TaNb₂VO₁₀ in Pm, (001) in-plane biaxial strain of -1.5% / PET-OMat-S+D3(BJ) (machine-learned potential) / strain energy per atom 4.125 meV per atom / average in-plane stress (tensile positive) -3.304 GPa
Hf₂ZrNb₂N₅ in I4mm, (100) in-plane biaxial strain of +1.6% / PET-MAD-S 1.6 (machine-learned potential) / strain energy per atom 7.574 meV per atom / average in-plane stress (tensile positive) 6.526 GPa
inverse perovskite Ti₃InN, +0.75% [110] uniaxial strain / SevenNet-0+D3(BJ) (machine-learned potential) / strain energy per atom 0.390 meV per atom / σ_uniaxial (tensile > 0) 1.146 GPa
WSeTe in P6₃mc, (0001) in-plane biaxial strain of -1.5% / DFT-LDA / strain energy per atom 6.569 meV per atom / average in-plane stress (tensile positive) -3.292 GPa
beta-silver selenide, (001) in-plane biaxial strain of +0.75% / GGA-PBEsol / strain energy per atom 0.431 meV per atom / average in-plane stress (tensile positive) 0.513 GPa
Bi₃SbTe₆ in Cm, (100) in-plane biaxial strain of +2% / GFN1-xTB (tight binding) / strain energy per atom 4.415 meV per atom / average in-plane stress (tensile positive) 1.143 GPa
NaI in Fm-3m, +2.4% biaxial strain in the (110) plane, other dimensions held / PW91 / strain energy per atom 4.029 meV per atom / average in-plane stress (tensile positive) 0.746 GPa
GeSi2N4 in Cc, +2% biaxial strain in the (001) plane / PET-OMAD-S (machine-learned potential) / strain energy per atom 11.76 meV per atom / average in-plane stress (tensile positive) 9.014 GPa
Fe₃Co₂Ni₇ in Amm2, ε = +2% along [001], all other strain components zero / MEAM (force field) / strain energy per atom 4.252 meV per atom / σ_uniaxial (tensile > 0) 5.870 GPa
lithium thiogallate in P-3m1, (0001) in-plane biaxial strain of -3% / PET-OMAD-S+D3(BJ) (machine-learned potential) / strain energy per atom 19.23 meV per atom / average in-plane stress (tensile positive) -7.045 GPa
Sn₂PbSi in Pmm2, +0.75% [010] uniaxial strain / PET-OMAD-S (machine-learned potential) / strain energy per atom 0.279 meV per atom / σ_uniaxial (tensile > 0) 0.372 GPa
InGaN2 in Cm, -3% uniaxial strain along [001] / GFN1-xTB (tight binding) / strain energy per atom 4.527 meV per atom / σ_uniaxial (tensile > 0) -3.087 GPa
TiMoN in Imma, +1% uniaxial strain along [010] / PET-OMAD-S (machine-learned potential) / strain energy per atom 1.165 meV per atom / σ_uniaxial (tensile > 0) 3.146 GPa
smithsonite (ZnCO3) in R-3c, +0.8% biaxial strain in the (0001) plane / MACE-MPA-0 (machine-learned potential) / strain energy per atom 0.989 meV per atom / average in-plane stress (tensile positive) 1.993 GPa
GaIn3Sb4 in Amm2, +3.6% uniaxial strain along [010], other dimensions held / GGA-PBEsol / strain energy per atom 9.916 meV per atom / σ_uniaxial (tensile > 0) 2.609 GPa
Al₄PAs₂Sb in Pm, (010) in-plane biaxial strain of -2.25% / GFN1-xTB (tight binding) / strain energy per atom 7.440 meV per atom / average in-plane stress (tensile positive) -2.077 GPa
WMoN2 in R3, +2.4% biaxial strain in the (11-20) plane / MACE-MPA-0 (machine-learned potential) / strain energy per atom 28.38 meV per atom / average in-plane stress (tensile positive) 18.20 GPa
Ge2Sb2S5 in Cm, -2% biaxial strain in the (001) plane / r²SCAN / strain energy per atom 6.557 meV per atom / average in-plane stress (tensile positive) -2.218 GPa
NiAs2 in Fm-3m, +1.5% uniaxial strain along [110], other dimensions held / MACE-MPA-0 (machine-learned potential) / strain energy per atom 1.678 meV per atom / σ_uniaxial (tensile > 0) 2.057 GPa
Mo₂S₃Se, nanosheet, biaxial in-plane strain ε = +2.4% / r²SCAN / strain energy per atom 16.62 meV per atom / average in-plane stress σ2D (+ tensile, − compressive) 3.688 N/m
Sr₂WO₅ in Pnma, (001) in-plane biaxial strain of +3% / MACE-MPA-0 (machine-learned potential) / strain energy per atom 11.55 meV per atom / average in-plane stress (tensile positive) 2.979 GPa
Co₄GeSi₃ in R3, (0001) in-plane biaxial strain of +0.75% / GGA-PBEsol / strain energy per atom 1.580 meV per atom / average in-plane stress (tensile positive) 3.027 GPa
B20 manganese monosilicide in P2₁3, +3% biaxial strain in (111), no Poisson relaxation / PET-OMat-S (machine-learned potential) / strain energy per atom 23.42 meV per atom / average in-plane stress (tensile positive) 9.983 GPa
TaNbP4 in Cm, +2.4% uniaxial strain along [100] / AM05 / strain energy per atom 9.390 meV per atom / σ_uniaxial (tensile > 0) 8.087 GPa
SnSiO₄ in Cmmm, (010) in-plane biaxial strain of +1.5% / MACE-MPA-0 (machine-learned potential) / strain energy per atom 9.429 meV per atom / average in-plane stress (tensile positive) 9.519 GPa
HfZr₃O₈ in Amm2, (001) in-plane biaxial strain of -3% / r²SCAN / strain energy per atom 40.00 meV per atom / average in-plane stress (tensile positive) -19.41 GPa
ZnAl in R-3m, +2% biaxial strain in the (0001) plane / PBE+D3 (remark: doubtful) / strain energy per atom 5.487 meV per atom
Ta₃Nb₃Si₄ in Amm2, +1.6% biaxial strain in (001), no Poisson relaxation / PET-OMat-S (machine-learned potential) / strain energy per atom 10.82 meV per atom / average in-plane stress (tensile positive) 6.551 GPa
CuSnO2, sheet, -1% uniaxial strain along a shortest lattice vector / PET-MAD-S 1.6 (machine-learned potential) / strain energy per atom 0.661 meV per atom / uniaxial stress as force per unit width (positive for tension) -0.610 N/m
Sc₃BSn in Pm-3m, +2% [111] uniaxial strain / GGA-PBEsol / strain energy per atom 3.464 meV per atom / σ_uniaxial (tensile > 0) 2.965 GPa
scheelite-type silver perrhenate, (100) in-plane biaxial strain of +2.4% / r²SCAN / strain energy per atom 2.828 meV per atom / average in-plane stress (tensile positive) 1.483 GPa
Fe3Co2Ni in P4/mmm, -3.6% biaxial strain in the (001) plane, other dimensions held / PET-OMat-S (machine-learned potential) / strain energy per atom 22.82 meV per atom / average in-plane stress (tensile positive) -9.378 GPa